Relaxed structures from a DFT study of these cases:
- an N vacancy with added H near the interface of h-BN on monolayer WSe2
- an N vacancy near the interface of h-BN on monolayer WSe2

They can include metastable forms and reference structures, such as a clean host or a free molecule. Learned potentials proposed many of the starting structures, and made any amorphous part.

A periodic cell (B84HN83Se32W16, charge -2), relaxed in r2SCAN+rVV10:
216
Lattice="13.1978 0 0 0 11.4296 0 0 0 16.7688" pbc="T T T"
Se 10.051 4.911 1.379
Se 3.411 4.921 1.541
Se 6.718 10.606 1.543
Se 5.04 2.037 1.559
Se 1.753 2.057 1.555
Se 8.333 2.111 1.612
Se 11.645 2.082 1.586
Se 0.089 4.9 1.592
Se 6.728 4.878 1.593
Se 1.743 7.763 1.567
Se 5.071 7.759 1.567
Se 8.383 7.758 1.597
Se 11.609 7.768 1.613
Se 0.109 10.633 1.554
Se 3.404 10.611 1.567
Se 10.002 10.651 1.561
W 0.126 1.098 3.229
W 3.393 1.096 3.224
W 6.651 1.052 3.227
W 9.999 1.106 3.232
W 5.006 3.928 3.223
W 1.793 3.951 3.227
W 11.531 4.029 3.239
W 8.552 4.101 3.237
W 9.989 6.618 3.243
W 0.103 6.819 3.234
W 3.408 6.812 3.226
W 6.708 6.806 3.234
W 1.745 9.67 3.228
W 5.077 9.668 3.228
W 8.369 9.714 3.236
W 11.653 9.733 3.236
Se 8.329 2.104 4.848
Se 5.037 2.04 4.889
Se 1.756 2.056 4.896
Se 11.649 2.075 4.879
Se 0.097 4.899 4.874
Se 3.414 4.92 4.908
Se 6.718 4.875 4.867
Se 1.75 7.766 4.891
Se 5.065 7.761 4.891
Se 8.377 7.762 4.886
Se 11.615 7.767 4.868
Se 0.116 10.635 4.907
Se 3.404 10.614 4.885
Se 6.711 10.609 4.917
Se 10.001 10.653 4.908
Se 10.042 4.906 5.111
B 10.253 3.981 8.121
B 8.288 4.648 8.139
B 8.558 2.253 8.218
N 9.955 2.573 8.203
N 7.651 3.36 8.207
N 11.735 4.262 8.239
N 7.309 5.78 8.242
N 3.865 0.127 8.34
N 10.459 0.141 8.325
B 6.68 0.648 8.33
B 0.084 0.701 8.329
N 8.092 0.91 8.301
N 1.5 0.962 8.328
B 4.328 1.491 8.322
B 10.918 1.505 8.275
N 5.748 1.749 8.329
N 12.325 1.79 8.308
B 1.95 2.331 8.305
N 3.381 2.587 8.311
B 6.233 3.106 8.262
B 12.735 3.171 8.27
N 0.984 3.42 8.3
B 3.874 3.942 8.299
N 5.304 4.201 8.268
B 1.493 4.767 8.311
N 2.924 5.025 8.336
B 5.843 5.539 8.258
B 12.309 5.592 8.349
N 0.545 5.85 8.328
B 3.428 6.374 8.325
N 4.864 6.626 8.31
B 1.044 7.205 8.323
N 2.472 7.465 8.339
B 5.308 7.996 8.305
N 0.113 8.309 8.31
N 6.724 8.258 8.325
B 2.934 8.829 8.316
N 4.351 9.089 8.32
B 7.174 9.629 8.329
B 0.575 9.671 8.318
N 1.991 9.93 8.317
N 8.585 9.917 8.308
B 4.807 10.455 8.338
B 11.413 10.492 8.344
B 2.449 11.296 8.321
B 9.05 11.272 8.301
B 7.694 7.174 8.352
B 11.896 8.049 8.357
B 9.541 8.846 8.361
N 10.951 9.134 8.367
N 6.22 10.717 8.366
N 12.826 10.765 8.357
N 11.421 6.703 8.49
N 9.081 7.496 8.5
B 10.05 6.503 8.858
H 9.782 5.687 9.667
B 3.904 0.264 11.587
B 10.502 0.266 11.62
N 0.132 0.809 11.596
N 6.732 0.808 11.595
B 1.546 1.081 11.589
B 8.146 1.081 11.607
N 4.375 1.625 11.582
N 10.973 1.627 11.613
B 5.79 1.898 11.588
B 12.387 1.899 11.61
N 2.017 2.442 11.585
N 8.617 2.442 11.622
B 3.432 2.713 11.581
B 10.031 2.717 11.648
N 6.262 3.259 11.599
N 12.857 3.26 11.623
B 1.074 3.531 11.604
B 7.676 3.533 11.642
N 3.904 4.074 11.584
B 5.319 4.346 11.6
N 1.545 4.891 11.608
B 2.96 5.162 11.594
N 5.791 5.707 11.623
B 0.601 5.979 11.649
N 3.432 6.523 11.597
B 4.847 6.795 11.61
N 1.075 7.34 11.634
B 2.489 7.611 11.607
N 5.319 8.155 11.616
N 2.961 8.972 11.598
B 4.376 9.243 11.601
N 0.604 9.789 11.617
N 7.204 9.788 11.637
B 2.018 10.06 11.599
N 4.846 10.604 11.597
N 11.445 10.607 11.637
B 6.261 10.877 11.606
B 12.858 10.878 11.616
N 2.489 11.421 11.588
N 9.088 11.422 11.619
N 10.501 4.077 11.718
B 11.915 4.348 11.688
N 8.148 4.892 11.715
N 12.386 5.708 11.713
B 7.205 5.979 11.688
N 7.676 7.34 11.715
N 11.917 8.158 11.718
B 0.132 8.428 11.654
B 6.734 8.427 11.653
N 9.56 8.974 11.718
B 10.974 9.246 11.696
B 8.618 10.061 11.655
B 9.562 5.168 11.786
B 11.444 6.798 11.787
B 9.09 7.613 11.787
N 10.033 6.53 11.892
N 2.959 5.158 14.847
N 3.903 0.26 14.867
N 10.501 0.26 14.9
B 0.131 0.803 14.867
B 6.731 0.803 14.871
N 1.545 1.075 14.86
N 8.144 1.075 14.885
B 4.375 1.621 14.872
B 10.973 1.621 14.898
N 5.789 1.892 14.858
N 12.388 1.892 14.869
B 2.017 2.436 14.88
B 8.616 2.436 14.906
N 3.431 2.709 14.872
N 10.03 2.709 14.9
B 6.26 3.253 14.891
B 12.857 3.253 14.896
N 1.074 3.525 14.885
N 7.673 3.525 14.897
B 3.902 4.07 14.875
B 10.5 4.07 14.9
N 5.316 4.341 14.887
N 11.915 4.341 14.905
B 1.546 4.886 14.884
B 8.145 4.886 14.897
N 9.557 5.158 14.863
B 5.788 5.702 14.902
B 12.386 5.702 14.923
N 0.604 5.975 14.902
N 7.202 5.975 14.906
B 3.432 6.518 14.869
B 10.03 6.517 14.907
N 4.845 6.79 14.879
N 11.444 6.789 14.925
B 1.075 7.335 14.907
B 7.674 7.335 14.925
N 2.49 7.607 14.871
N 9.088 7.607 14.919
B 11.915 8.15 14.942
B 5.317 8.151 14.903
N 0.132 8.424 14.921
N 6.73 8.424 14.916
B 2.96 8.967 14.89
B 9.559 8.967 14.94
N 4.374 9.24 14.887
N 10.973 9.24 14.936
B 0.602 9.784 14.899
B 7.201 9.784 14.91
N 2.017 10.056 14.887
N 8.615 10.056 14.926
B 4.845 10.601 14.877
B 11.444 10.601 14.908
N 6.258 10.873 14.859
N 12.857 10.873 14.865
B 2.488 11.417 14.879
B 9.087 11.417 14.914

A periodic cell (B84HN83Se32W16), relaxed in r2SCAN+rVV10:
216
Lattice="13.1978 0 0 0 11.4296 0 0 0 16.7688" pbc="T T T"
Se 1.946 1.484 1.568
Se 5.242 1.474 1.561
Se 8.547 1.487 1.567
Se 11.844 1.475 1.565
Se 0.297 4.346 1.562
Se 3.591 4.345 1.56
Se 6.893 4.344 1.559
Se 10.198 4.343 1.563
Se 1.942 7.198 1.571
Se 5.244 7.205 1.565
Se 8.545 7.198 1.565
Se 11.846 7.204 1.572
Se 0.297 10.054 1.573
Se 3.591 10.056 1.569
Se 6.894 10.057 1.567
Se 10.196 10.058 1.569
W 0.298 0.531 3.235
W 3.595 0.53 3.232
W 6.896 0.533 3.231
W 10.194 0.532 3.233
W 1.946 3.392 3.229
W 5.238 3.384 3.217
W 8.546 3.393 3.228
W 11.852 3.384 3.222
W 0.295 6.246 3.235
W 3.596 6.247 3.231
W 6.893 6.249 3.227
W 10.196 6.247 3.233
W 1.946 9.102 3.238
W 5.245 9.107 3.233
W 8.545 9.105 3.229
W 11.844 9.107 3.238
Se 1.948 1.488 4.897
Se 5.243 1.485 4.894
Se 8.545 1.49 4.897
Se 11.843 1.483 4.897
Se 0.294 4.339 4.897
Se 3.597 4.339 4.892
Se 6.877 4.338 4.873
Se 10.211 4.333 4.884
Se 1.945 7.194 4.901
Se 5.246 7.201 4.897
Se 8.54 7.203 4.892
Se 11.843 7.2 4.903
Se 0.297 10.057 4.903
Se 3.595 10.058 4.902
Se 6.897 10.058 4.897
Se 10.19 10.059 4.901
H 8.72 5.115 6.865
B 7.948 4.968 7.763
N 7.578 3.636 8.183
N 7.111 6.074 8.158
B 8.54 2.588 8.329
B 6.177 3.362 8.325
N 5.235 4.451 8.319
B 5.708 5.811 8.314
B 7.619 7.404 8.305
B 2.416 0.11 8.37
B 9.022 0.098 8.395
N 3.835 0.373 8.365
N 10.426 0.422 8.386
B 0.047 0.938 8.396
B 6.672 0.92 8.394
N 1.465 1.199 8.392
N 8.088 1.202 8.397
B 4.303 1.734 8.383
B 10.88 1.817 8.411
N 5.718 2.001 8.406
N 12.302 2.04 8.416
B 1.942 2.558 8.382
N 3.356 2.822 8.369
N 9.94 2.963 8.425
B 12.784 3.392 8.409
N 1.003 3.653 8.384
B 3.829 4.183 8.358
N 11.853 4.498 8.436
B 1.489 5.008 8.376
N 2.896 5.279 8.374
B 12.362 5.84 8.426
N 0.561 6.107 8.375
B 3.368 6.64 8.394
N 4.779 6.906 8.401
B 1.02 7.47 8.377
N 9.055 7.596 8.425
N 2.431 7.736 8.39
B 5.264 8.261 8.375
B 11.849 8.273 8.409
N 0.065 8.55 8.373
N 6.686 8.516 8.361
B 9.502 9.015 8.412
B 2.902 9.094 8.375
N 4.32 9.356 8.375
N 10.902 9.355 8.407
B 0.531 9.913 8.368
B 7.149 9.882 8.383
N 8.568 10.137 8.391
N 1.948 10.18 8.361
B 4.789 10.717 8.373
B 11.361 10.74 8.387
N 6.207 10.982 8.385
N 12.778 11.004 8.379
B 10.423 4.375 8.492
B 10.026 6.473 8.502
N 11.395 6.898 8.458
N 2.428 0.114 11.639
N 9.027 0.114 11.64
B 3.842 0.386 11.634
B 10.44 0.386 11.645
N 0.071 0.93 11.646
N 6.67 0.93 11.629
B 1.485 1.202 11.642
B 8.084 1.203 11.63
N 4.313 1.747 11.628
N 10.912 1.747 11.646
B 5.728 2.019 11.62
B 12.326 2.019 11.65
N 1.956 2.563 11.639
N 8.555 2.563 11.625
B 3.371 2.835 11.63
B 9.969 2.835 11.639
N 6.199 3.38 11.608
B 1.014 3.651 11.645
B 7.613 3.652 11.61
N 3.842 4.196 11.622
N 10.441 4.196 11.648
B 5.256 4.468 11.61
N 1.485 5.012 11.642
N 8.085 5.012 11.61
B 2.9 5.284 11.631
B 9.498 5.284 11.632
N 5.728 5.828 11.607
B 0.543 6.101 11.649
B 7.142 6.1 11.609
N 3.371 6.645 11.629
N 9.97 6.645 11.648
B 4.785 6.917 11.619
N 1.014 7.461 11.645
N 7.613 7.461 11.623
B 2.428 7.734 11.637
B 9.026 7.733 11.638
N 5.256 8.278 11.626
B 6.67 8.55 11.627
B 0.071 8.55 11.649
N 2.899 9.094 11.636
N 9.498 9.094 11.644
B 4.314 9.366 11.632
B 10.912 9.366 11.65
N 0.542 9.911 11.645
N 7.141 9.91 11.634
B 1.957 10.183 11.64
B 8.555 10.183 11.639
N 4.785 10.727 11.633
N 11.383 10.727 11.648
B 6.199 10.999 11.632
B 12.797 10.999 11.647
N 12.798 3.379 11.652
B 11.855 4.468 11.655
N 12.327 5.829 11.654
B 11.384 6.917 11.655
N 11.855 8.278 11.653
B 2.431 0.11 14.901
B 9.03 0.11 14.901
N 3.845 0.382 14.91
N 10.444 0.382 14.918
B 0.074 0.927 14.889
B 6.673 0.927 14.879
N 1.488 1.198 14.879
N 8.087 1.198 14.874
B 4.317 1.743 14.896
B 10.916 1.743 14.905
N 5.731 2.016 14.875
N 12.33 2.016 14.888
B 1.96 2.558 14.891
B 8.559 2.558 14.887
N 3.374 2.831 14.901
N 9.973 2.831 14.906
B 6.203 3.375 14.884
B 12.802 3.375 14.899
N 1.018 3.647 14.897
N 7.617 3.647 14.885
B 3.845 4.192 14.897
B 10.444 4.192 14.905
N 5.259 4.464 14.895
N 11.858 4.464 14.911
B 1.489 5.008 14.905
B 8.088 5.008 14.897
N 2.902 5.281 14.894
N 9.501 5.281 14.896
B 5.73 5.825 14.89
B 12.329 5.825 14.906
N 0.546 6.097 14.918
N 7.145 6.097 14.903
B 3.374 6.641 14.88
B 9.973 6.641 14.885
N 4.787 6.913 14.869
N 11.386 6.913 14.883
B 1.018 7.458 14.906
B 7.617 7.458 14.896
N 2.432 7.73 14.884
N 9.031 7.73 14.882
B 5.26 8.273 14.886
B 11.858 8.273 14.898
N 0.075 8.546 14.913
N 6.674 8.546 14.9
B 2.903 9.09 14.895
B 9.502 9.09 14.897
N 4.318 9.362 14.892
N 10.916 9.362 14.901
B 0.546 9.907 14.911
B 7.144 9.907 14.902
N 1.96 10.179 14.91
N 8.559 10.179 14.907
B 4.788 10.723 14.901
B 11.387 10.723 14.911
N 6.202 10.996 14.894
N 12.801 10.996 14.905

A periodic cell (B84HN83Se32W16), relaxed in r2SCAN+rVV10:
216
Lattice="13.1978 0 0 0 11.4296 0 0 0 16.7688" pbc="T T T"
Se 1.536 1.481 1.572
Se 4.831 1.476 1.573
Se 8.128 1.477 1.566
Se 11.432 1.474 1.564
Se 3.186 4.333 1.571
Se 6.481 4.333 1.565
Se 9.783 4.33 1.558
Se 13.088 4.331 1.561
Se 1.539 7.194 1.563
Se 4.83 7.196 1.568
Se 8.128 7.191 1.558
Se 11.433 7.195 1.552
Se 3.188 10.053 1.57
Se 6.481 10.051 1.567
Se 9.781 10.054 1.557
Se 13.091 10.054 1.56
W 3.184 0.526 3.239
W 6.483 0.524 3.236
W 9.782 0.526 3.229
W 13.083 0.525 3.232
W 1.536 3.384 3.236
W 4.836 3.382 3.237
W 8.132 3.381 3.227
W 11.436 3.381 3.225
W 3.184 6.24 3.234
W 6.481 6.239 3.227
W 9.783 6.239 3.218
W 13.086 6.24 3.219
W 1.537 9.097 3.231
W 4.835 9.098 3.235
W 8.135 9.097 3.225
W 11.436 9.105 3.215
Se 1.53 1.48 4.901
Se 4.833 1.477 4.903
Se 8.135 1.48 4.898
Se 11.43 1.478 4.895
Se 3.184 4.336 4.902
Se 6.488 4.337 4.899
Se 9.784 4.331 4.883
Se 13.079 4.34 4.895
Se 1.529 7.191 4.895
Se 4.834 7.193 4.898
Se 8.132 7.19 4.884
Se 11.436 7.202 4.865
Se 3.184 10.048 4.902
Se 6.489 10.046 4.898
Se 9.787 10.048 4.89
Se 13.08 10.047 4.894
H 9.895 6.052 6.881
B 10.14 6.777 7.795
N 11.504 6.958 8.226
N 9.168 7.758 8.199
B 12.399 5.854 8.336
B 7.779 7.441 8.318
B 11.983 8.304 8.34
B 9.628 9.108 8.334
N 11.04 9.392 8.334
B 2.537 0.124 8.383
B 9.139 0.104 8.415
N 3.953 0.385 8.363
N 10.548 0.399 8.393
B 6.77 0.911 8.403
B 0.175 0.957 8.402
N 1.59 1.22 8.405
N 8.183 1.175 8.436
B 4.417 1.749 8.371
B 11.009 1.762 8.412
N 5.837 2.012 8.388
N 12.415 2.048 8.408
B 8.649 2.518 8.446
B 2.041 2.586 8.385
N 3.47 2.845 8.372
N 10.047 2.838 8.446
B 6.321 3.369 8.406
B 12.831 3.425 8.406
N 7.744 3.627 8.44
N 1.076 3.676 8.383
B 3.962 4.2 8.389
N 5.392 4.462 8.404
N 11.829 4.519 8.423
B 1.583 5.024 8.387
N 3.013 5.285 8.394
B 5.924 5.801 8.412
N 7.391 6.044 8.414
N 0.634 6.107 8.377
B 3.515 6.635 8.395
N 4.95 6.888 8.407
B 1.133 7.463 8.379
N 2.559 7.724 8.382
B 5.395 8.258 8.385
N 6.81 8.522 8.366
N 0.2 8.565 8.392
B 3.022 9.089 8.376
N 4.44 9.349 8.368
B 0.663 9.927 8.391
B 7.262 9.892 8.38
N 2.078 10.188 8.383
N 8.672 10.179 8.404
B 4.896 10.716 8.367
B 11.502 10.749 8.374
N 6.309 10.98 8.382
N 12.915 11.022 8.391
B 10.365 4.238 8.492
B 8.363 4.922 8.488
N 2.538 0.111 11.642
N 9.137 0.11 11.644
B 3.952 0.383 11.643
B 10.551 0.382 11.645
N 0.181 0.927 11.645
N 6.78 0.927 11.649
B 1.595 1.199 11.644
N 4.423 1.743 11.647
B 12.436 2.016 11.649
N 2.067 2.56 11.645
B 3.481 2.832 11.647
N 12.908 3.377 11.645
B 1.124 3.649 11.643
N 3.952 4.193 11.647
N 10.551 4.192 11.65
B 11.965 4.465 11.64
N 1.595 5.009 11.639
N 8.194 5.008 11.65
B 3.009 5.281 11.643
B 9.608 5.282 11.634
N 5.838 5.825 11.644
N 12.436 5.825 11.625
B 0.652 6.098 11.631
B 7.252 6.098 11.639
N 3.481 6.642 11.64
N 10.079 6.641 11.612
B 4.895 6.914 11.64
B 11.493 6.914 11.613
N 1.124 7.458 11.631
N 7.723 7.458 11.626
B 2.538 7.73 11.636
B 9.137 7.729 11.614
N 5.366 8.274 11.637
N 11.965 8.274 11.612
B 0.181 8.547 11.625
B 6.78 8.546 11.631
N 3.009 9.091 11.638
N 9.608 9.09 11.615
B 4.423 9.363 11.639
B 11.022 9.363 11.618
N 0.652 9.908 11.634
N 7.251 9.907 11.634
B 2.066 10.18 11.638
B 8.666 10.179 11.63
N 4.895 10.724 11.641
N 11.493 10.724 11.633
B 6.309 10.995 11.642
B 12.908 10.996 11.637
B 8.194 1.198 11.653
N 11.022 1.743 11.654
B 5.837 2.015 11.652
N 8.665 2.559 11.658
B 10.08 2.832 11.657
N 6.309 3.376 11.656
B 7.723 3.648 11.657
B 5.366 4.465 11.65
B 2.539 0.105 14.894
B 9.138 0.105 14.89
N 3.953 0.377 14.912
N 10.552 0.377 14.906
B 0.183 0.922 14.886
B 6.782 0.922 14.89
N 1.597 1.194 14.874
N 8.196 1.194 14.874
B 4.425 1.738 14.911
B 11.024 1.738 14.906
N 5.84 2.011 14.905
N 12.439 2.011 14.9
B 2.068 2.554 14.9
B 8.667 2.554 14.9
N 3.482 2.827 14.913
N 10.081 2.827 14.909
B 6.31 3.371 14.909
B 12.909 3.371 14.905
N 1.126 3.643 14.912
N 7.725 3.643 14.915
B 3.953 4.188 14.905
B 10.552 4.188 14.899
N 5.367 4.46 14.903
N 11.966 4.46 14.897
B 1.597 5.004 14.907
B 8.196 5.004 14.906
N 3.01 5.277 14.896
N 9.61 5.277 14.89
B 5.838 5.82 14.893
B 12.437 5.82 14.886
N 0.654 6.092 14.903
N 7.253 6.092 14.906
B 3.483 6.637 14.886
B 10.082 6.637 14.877
N 4.896 6.909 14.872
N 11.495 6.909 14.86
B 1.126 7.453 14.9
B 7.725 7.453 14.9
N 2.54 7.726 14.896
N 9.139 7.726 14.889
B 5.368 8.269 14.895
B 11.966 8.269 14.886
N 0.183 8.541 14.899
N 6.782 8.541 14.904
B 3.011 9.086 14.903
B 9.61 9.086 14.895
N 4.425 9.358 14.91
N 11.024 9.358 14.901
B 0.653 9.903 14.896
B 7.252 9.903 14.897
N 2.067 10.175 14.898
N 8.666 10.175 14.893
B 4.896 10.719 14.909
B 11.495 10.719 14.901
N 6.31 10.992 14.895
N 12.909 10.992 14.891

A periodic cell (B84HN83Se32W16, charge +1, net moment 1 μB), relaxed in r2SCAN+rVV10:
216
Lattice="13.1978 0 0 0 11.4296 0 0 0 16.7688" pbc="T T T"
Se 0.658 1.788 1.573
Se 3.955 1.787 1.575
Se 7.253 1.787 1.573
Se 10.554 1.788 1.574
Se 2.303 4.643 1.574
Se 5.601 4.647 1.574
Se 8.9 4.642 1.573
Se 12.203 4.646 1.572
Se 0.659 7.503 1.57
Se 3.956 7.503 1.573
Se 7.253 7.503 1.573
Se 10.555 7.504 1.569
Se 2.305 10.363 1.574
Se 5.601 10.359 1.575
Se 8.899 10.365 1.571
Se 12.204 10.363 1.569
W 2.306 0.837 3.24
W 5.605 0.834 3.241
W 8.904 0.838 3.24
W 12.206 0.836 3.238
W 0.655 3.693 3.239
W 3.953 3.692 3.24
W 7.25 3.691 3.238
W 10.554 3.693 3.238
W 2.307 6.55 3.238
W 8.904 6.549 3.235
W 5.605 6.551 3.239
W 12.208 6.551 3.234
W 0.655 9.408 3.236
W 3.954 9.407 3.24
W 7.254 9.408 3.239
W 10.553 9.415 3.231
Se 0.656 1.788 4.905
Se 3.955 1.787 4.905
Se 7.254 1.788 4.905
Se 10.555 1.788 4.904
Se 2.303 4.645 4.904
Se 5.601 4.647 4.904
Se 8.898 4.642 4.898
Se 12.204 4.649 4.902
Se 0.657 7.504 4.901
Se 3.955 7.502 4.905
Se 7.255 7.501 4.903
Se 10.558 7.509 4.885
Se 2.302 10.361 4.903
Se 5.602 10.358 4.904
Se 8.904 10.362 4.901
Se 12.201 10.36 4.9
H 10.029 5.643 7.333
B 10.376 6.664 7.914
N 11.757 6.853 8.193
N 9.403 7.659 8.209
B 12.685 5.767 8.317
N 0.897 6.018 8.349
B 7.999 7.383 8.319
B 12.234 8.214 8.309
B 9.873 9.022 8.329
N 11.284 9.29 8.321
B 2.791 0.027 8.376
B 9.392 0.016 8.395
N 4.204 0.295 8.363
N 10.803 0.299 8.377
B 0.437 0.85 8.375
B 7.023 0.829 8.382
N 1.847 1.121 8.366
N 8.441 1.099 8.392
B 11.281 1.644 8.396
B 4.665 1.655 8.371
N 6.084 1.922 8.383
N 12.68 1.943 8.389
B 8.903 2.437 8.427
B 2.311 2.481 8.367
N 10.311 2.739 8.439
N 3.727 2.751 8.377
B 6.538 3.274 8.41
B 13.148 3.299 8.398
N 7.978 3.537 8.435
N 1.358 3.574 8.368
B 4.2 4.108 8.393
N 5.626 4.376 8.42
N 12.17 4.411 8.432
B 1.844 4.93 8.368
N 3.261 5.197 8.379
B 6.1 5.731 8.401
N 7.557 6 8.407
B 3.741 6.554 8.37
N 5.167 6.819 8.369
B 1.382 7.38 8.358
N 2.797 7.643 8.369
B 5.628 8.185 8.37
N 0.443 8.472 8.373
N 7.047 8.452 8.368
B 3.267 9.005 8.381
N 4.683 9.27 8.368
B 0.915 9.832 8.389
B 7.509 9.818 8.382
N 2.326 10.096 8.402
N 8.923 10.092 8.406
B 5.146 10.633 8.366
B 11.757 10.647 8.36
N 6.562 10.902 8.376
N 13.166 10.922 8.377
B 10.825 4.027 8.506
B 8.373 4.866 8.489
N 2.791 0.026 11.64
N 9.39 0.025 11.635
B 4.204 0.297 11.646
B 10.804 0.296 11.64
N 0.434 0.842 11.638
N 7.033 0.842 11.643
B 1.849 1.114 11.645
B 8.446 1.112 11.647
N 4.676 1.658 11.645
N 11.275 1.658 11.638
B 12.69 1.93 11.643
N 2.32 2.475 11.641
N 8.918 2.474 11.638
B 3.734 2.747 11.647
B 10.333 2.745 11.641
N 6.562 3.291 11.643
N 13.161 3.291 11.632
B 1.378 3.564 11.64
B 7.974 3.562 11.643
N 4.205 4.108 11.642
N 10.804 4.107 11.612
B 5.618 4.38 11.647
B 12.221 4.38 11.628
N 1.848 4.924 11.632
N 8.447 4.924 11.613
B 3.263 5.197 11.642
B 9.862 5.198 11.614
N 6.09 5.741 11.634
N 12.689 5.74 11.611
B 0.907 6.013 11.628
B 7.503 6.014 11.629
N 3.734 6.557 11.636
N 10.332 6.556 11.596
B 5.147 6.83 11.64
B 11.747 6.83 11.608
N 1.377 7.373 11.625
N 7.976 7.373 11.613
B 2.791 7.646 11.637
B 9.39 7.646 11.61
N 5.619 8.19 11.633
N 12.218 8.189 11.608
B 0.435 8.462 11.625
B 7.032 8.462 11.631
N 3.262 9.006 11.636
N 9.861 9.005 11.61
B 4.676 9.278 11.641
B 11.275 9.278 11.619
N 0.905 9.822 11.63
N 7.504 9.822 11.629
B 2.32 10.095 11.64
B 8.918 10.094 11.63
N 5.147 10.639 11.64
N 11.746 10.638 11.627
B 6.561 10.91 11.643
B 13.161 10.911 11.637
B 6.089 1.929 11.65
B 2.794 0.021 14.9
B 9.393 0.021 14.895
N 4.208 0.293 14.911
N 10.807 0.293 14.903
B 0.437 0.838 14.905
B 7.036 0.838 14.907
N 1.852 1.11 14.912
N 8.451 1.11 14.909
B 4.679 1.655 14.907
B 11.278 1.655 14.9
N 6.093 1.927 14.904
N 12.691 1.927 14.899
B 2.323 2.471 14.911
B 8.922 2.471 14.906
N 3.736 2.744 14.9
N 10.335 2.744 14.89
B 6.564 3.287 14.895
B 13.163 3.287 14.891
N 1.379 3.559 14.908
N 7.979 3.559 14.904
B 4.208 4.104 14.89
B 10.808 4.104 14.88
N 5.622 4.375 14.872
N 12.221 4.375 14.863
B 1.852 4.92 14.905
B 8.45 4.92 14.899
N 3.266 5.193 14.898
N 9.865 5.193 14.885
B 6.093 5.736 14.895
B 12.693 5.736 14.888
N 0.908 6.008 14.901
N 7.508 6.008 14.899
B 3.737 6.553 14.905
B 10.336 6.553 14.892
N 5.151 6.825 14.908
N 11.75 6.825 14.896
B 1.379 7.37 14.898
B 7.978 7.37 14.894
N 2.793 7.641 14.899
N 9.392 7.641 14.888
B 5.622 8.186 14.907
B 12.221 8.186 14.898
N 0.437 8.459 14.888
N 7.036 8.459 14.891
B 3.265 9.002 14.894
B 9.864 9.002 14.885
N 4.679 9.274 14.909
N 11.278 9.274 14.898
B 0.909 9.819 14.884
B 7.508 9.819 14.885
N 2.323 10.09 14.872
N 8.922 10.09 14.867
B 5.151 10.635 14.909
B 11.75 10.635 14.901
N 6.566 10.908 14.899
N 13.165 10.908 14.895
